Computed values

## U3RuRh2Sn3 (space group P-6), +1% biaxial strain in the (0001) plane
BEEF-vdW results
net magnetization: 0.7 μB per atom

## K2NiPbO4 (space group P2/m), spins alternating (010) planes
HISS results
net magnetization: 0.0 μB per atom

## Nb4Mn4Ni4Tl3Ga (space group P-43m)
r2SCAN results
remark: not the ground state
net magnetization: 0.7 μB per atom

## CrRhPd6 (space group P4/mmm)
LDA results
remark: not the ground state; doubtful
net magnetization: 0.2 μB per atom

## LaLuRu2O6 (space group R3)
PBEsol results
net magnetization: 0.2 μB per atom

## MnMo7 (space group P4/mmm), +1.6% biaxial strain in the (100) plane, other dimensions held
PBEsol results
net magnetization: 0.2 μB per atom

## Na5Co2S4Br (space group I4mm)
LDA results
net magnetization: 0.0 μB per atom

## Co2Al (space group P63/mmc), on the lattice of Pd2Al
PBEsol results
net magnetization: 0.9 μB per atom

## cubic SrVO3 (space group Pm-3m), +4.5% shear strain between [110] and [001]
HSE06 results
net magnetization: 0.2 μB per atom

## HfCo8 (space group I4/mmm)
HSE06 results
net magnetization: 1.5 μB per atom

## neptunium nitride (space group P63mc)
HSE06 results
net magnetization: 2.0 μB per atom
experiment: NpN (NaCl type, Fm-3m): saturation moment per atom 0.7 μB (extrapolated to 0 K)

## Cs2CuMnI5Cl (space group Fmm2), spins parallel
HSE06 results
net magnetization: 0.4 μB per atom

## Hf3Cr2C2N3 (space group R3m)
SCAN+rVV10 results
net magnetization: 0.5 μB per atom

## GdBi2O4Cl (space group P4/mmm), -3% biaxial strain in the (001) plane
HSE06 results
net magnetization: 0.9 μB per atom

## MnC2N2S2 (space group C2/m), spins 120° spiral
LDA+U results
net magnetization: 0.0 μB per atom

## CdCr2VO6 (space group R3), +1% uniaxial strain along [11-20]
r2SCAN results
net magnetization: 0.7 μB per atom

## TaMnIr6 (space group P4/mmm), spins 120° spiral
LDA results
net magnetization: 0.0 μB per atom

## CdMnAu2 (space group Fm-3m)
PBEsol results
net magnetization: 1.0 μB per atom

## CoPd2Zn (space group P4mm), -0.75% biaxial strain in the (001) plane
MVS results
net magnetization: 0.5 μB per atom

## LaNi9Si2 (space group I41/amd)
PBE results
net magnetization: 0.0 μB per atom

## Mn4C3O (space group R-3m)
vdW-DF-C09 results
net magnetization: 1.2 μB per atom

## D023 MnPd3 (space group I4/mmm)
SCAN results
net magnetization: 1.3 μB per atom

## Co3Au3Sn2 (space group Pm), +1% uniaxial strain along [010]
HSE12s results
net magnetization: 0.0 μB per atom

## HgCoC4N4Se4 (space group I-4), +0.8% biaxial strain in the (001) plane
LDA results
net magnetization: 0.2 μB per atom